| compound | system | functional | remark | length of the shortest germanium–germanium bond [angstrom] | longest Ge–Ge bond length [angstrom] | surface–adsorbate Ge–Al bond length [angstrom] |
|---|---|---|---|---|---|---|
| bare Ge(100) slab with p(2×2) dimer buckling | surface Ge atom (bonded to 3 Ge, and to Al of the adsorbate; 0.3 Å below the adsorbate-free surface's top heavy atom; one of 2 alike) beside the adsorbed product of the step AlCl3 → AlCl2* + Cl*, θ = 0.78 nm⁻² | r2SCAN+rVV10 | the product may have lower forms | 2.47 | 2.52 | 2.57 |